Calculated properties

According to isotropic Eliashberg theory in r2SCAN, AsSc3Se2 (space group Immm, No. 71) has an isotropic Eliashberg T_c of 0.2 K.
At the r2SCAN level, Al5GaMn4 (space group C2/m, No. 12) shows a ρ of 4.66 g/cm3, an E_compound − E_competing phases of 67 meV per atom, a cohesive energy per atom of 3.58 eV atom⁻¹ and a Fermi-level density of states of 0.42 per eV per atom.
At the a fit to the RPA's screening (on r2SCAN's bands) level, AlInP2 (space group I-42d, No. 122) shows an inverse screening length of 1.21 Å⁻¹.
According to r2SCAN, Al3MgSi6 (space group Pmma, No. 51) has a formation energy from the elements of 0.08 eV atom⁻¹.
According to r2SCAN, a (112)-oriented silver orthothiophosphate surface (space group I-42m, No. 121) has an E_surf of 0.33 J/m2.
At the r2SCAN+U level, Ni2O7ScY (space group Imma, No. 74) (temperature: 300) shows a largest principal value of the r2SCAN+U BTE lattice thermal conductivity tensor at 300 K of 4.47 W/(m K), a κ_l,avg (300 K, isotopically pure, BTE, r²SCAN+U) of 4.10 W/(m K), a relative weight of four-phonon processes in the scattering of heat-conducting phonons at 300 K (r2SCAN+U Boltzmann transport) of 13.5 %, a phonon mean free path at 50% cumulative lattice thermal conductivity at 300 K (BTE, r2SCAN+U) of 16.7 nm, a κ_ph,a (300 K, r2SCAN+U BTE) of 4.08 W/(m K) and a b-axis κ_L at 300 K from the phonon BTE with r2SCAN+U of 3.69 W/(m K).
According to r2SCAN, ZnGe7As2 (space group I-4m2) has a shear modulus of 49 GPa and a Young's modulus of 119 GPa.
According to r2SCAN, CsMgBi (space group P213) has a shear modulus of 7 GPa and a Young's modulus of 19 GPa.
At the r2SCAN level, P3PaSr2 (space group C2/m, No. 12) shows a ρ of 5.14 g/cm3, an E_compound − E_competing phases of 25 meV per atom and a cohesive energy per atom of 4.78 eV atom⁻¹.
At the r2SCAN level, GeO8Sn3 (space group Cmmm, No. 65) (temperature: 300) shows a c-axis lattice thermal conductivity at 300 K from the Boltzmann transport equation with r2SCAN of 36.33 W/(m K).
According to r2SCAN, Cd3Te16Tl8Zn9 (space group P2, No. 3) has a ρ of 6.60 g/cm3, an E_compound − E_competing phases of 63 meV per atom and a cohesive energy per atom of 2.37 eV atom⁻¹.
According to r2SCAN, the (110) surface of tetragonal GeP (space group I4mm) has an E_surf of 0.56 J/m2.
According to the Bethe-Salpeter equation (on r2SCAN's bands, from G0W0's gap), NaO3Te (space group R3, No. 146) (gap: G0W0) has a computed excitation energy of the lowest bright exciton (using the G0W0 quasiparticle gap) of 2.44 eV.
At the r2SCAN level, a (100)-oriented alpha-tin(II) tungstate surface shows an E_surf of 0.37 J/m2.
According to PBEsol, a (20-23)-oriented Ag4BaCd surface (space group P6/mmm, No. 191) has a workfunction of 3.54 eV.
According to HSE06, AsGaIr2Ta2 (space group I-42d, No. 122) has an atomic volume of 17.8 A^3/atom.
At the r2SCAN level, F6Ga2K (space group Fm-3m, No. 225) shows a ρ of 3.81 g/cm3, an E_compound − E_competing phases of 206 meV per atom, a cohesive energy per atom of 3.98 eV atom⁻¹ and a Fermi-level density of states of 0.10 per eV per atom.
At the r2SCAN level, a (012)-oriented Al2O13Zr5 surface (space group P2/m, No. 10) (remark: perhaps lowered by a distortion) shows an E_surf of 0.75 J/m2.
According to r2SCAN+rVV10, InNS2Zn2 (space group Imm2, No. 44) has a total magnetic moment per atom of 0.00 μB/atom.
According to r2SCAN+rVV10, Ag2S3 (space group Fdd2, No. 43) has a computed energy band gap of 0.97 eV.
At the G0W0@PBEsol level, Sb2Te (space group P-3m1, No. 164) (start: PBEsol) shows a τ_e at 2 eV (G₀W₀, PBEsol starting point) of 9.6 fs, an electron IMFP at 2 eV from PBEsol-based G0W0 of 10.9 nm, a quasihole lifetime at 2 eV from one-shot GW on top of PBEsol of 6.0 fs, a hole λ_inel (2 eV, G₀W₀ on PBEsol) of 6.2 nm and an electron IMFP at 5 eV from PBEsol-based G0W0 of 2.2 nm.
At the r2SCAN level, Au4Mg3ReTa4 (space group P4/mmm, No. 123) shows a shear modulus of 54 GPa and a Young's modulus of 143 GPa.
According to r2SCAN+rVV10, Bi2SiTe4 (space group R-3m, No. 166) (remark: without LO-TO splitting) has an ω_max(Γ) of 224 1/cm.
According to r2SCAN, a (10-10)-oriented scandium oxysulphide surface (space group P63/mmc, No. 194) has an E_surf of 0.93 J/m2.
At the Boltzmann equation in r2SCAN level, AgBO4Zn2 (space group I-42m, No. 121) shows a fractional contribution of intermode tunnelling to κ_ph at T = 300 K from the phonon Boltzmann equation in r2SCAN of 3.16 %, a max-to-min anisotropy ratio of the phonon thermal conductivity at 300 K from r²SCAN BTE calculations of 1.37, a lowest directional κ_L at 300 K (r2SCAN, phonon BTE) of 5.29 W/(m K), a mode-averaged phonon linewidth normalized by frequency at 300 K with the r2SCAN meta-GGA of 2.0 % and an orientationally averaged κ_lat at 300 K from r2SCAN of 6.59 W/(m K).
At the r2SCAN level, AlAsSeZn (space group R3m, No. 160) shows a total magnetic moment per atom of 0.00 μB/atom.
According to Boltzmann equation in PET-MAD, on a structure that the potential relaxed and DFT didn't, ruthenium ditelluride (space group P-31m, No. 162) (temperature: 300) has an average lattice thermal conductivity at 300 K from the Boltzmann transport equation with a machine-learned potential of 7.06 W/(m K), a largest principal value of the lattice thermal conductivity tensor at 300 K (machine learning interatomic potential, phonon BTE) of 8.08 W/(m K), a MLIP-BTE phonon thermal conductivity at 300 K, minimised over all directions of 6.55 W/(m K), a κ_ph anisotropy ratio (max/min, 300 K, MLFF + BTE) of 1.23, an average isotopically pure lattice thermal conductivity at 300 K (BTE, machine-learning potential) of 7.41 W/(m K) and a mean ratio of phonon linewidth to phonon frequency at 300 K from the Boltzmann equation with MLIP force constants of 0.57 %.
At the optB86b-vdW level, lead carbodiimide (space group R-3m, No. 166) shows a formation energy from the elements of 0.08 eV atom⁻¹.
At the r2SCAN level, AlNaO6Si2 jadeite shows a ρ of 3.34 g/cm3, an E_compound − E_competing phases of -6 meV per atom and a cohesive energy per atom of 6.11 eV atom⁻¹. Measurements on it find a density of 3.3 g/cm³ (jadeite, specific gravity).
According to HSE06, N7NbZr4 (space group C2/m, No. 12) has a formation energy from the elements of -1.49 eV atom⁻¹.
According to r2SCAN, from the Fermi surface, Mg7N16Ti9 (space group R-3m, No. 166) has a ⟨ω_p⟩ of 2.67 eV.
At the r2SCAN level, BN (space group F-43m) (temperature: 300, grain: 20) shows a lattice thermal conductivity along the most conductive direction at 300 K (BTE, r2SCAN) of 849.69 W/(m K), an average LTC at 300 K excluding isotope scattering, from r2SCAN Boltzmann transport calculations of 1880.04 W/(m K), a 4ph scattering rate Γ_4ph normalised by the total rate for heat-carrying modes at 300 K (BTE with r2SCAN force constants) of 1.0 %, a cutoff MFP giving half of the total lattice thermal conductivity at 300 K by the BTE with the r2SCAN meta-GGA of 316.5 nm, a κ_lat along the a axis at 300 K from the phonon Boltzmann equation in r2SCAN of 849.69 W/(m K) and a lattice contribution to the thermal conductivity along b at 300 K (Boltzmann transport, r2SCAN meta-GGA) of 849.69 W/(m K). Measurements on it find a thermal conductivity of 748 W/(m K) (cubic, 300 K).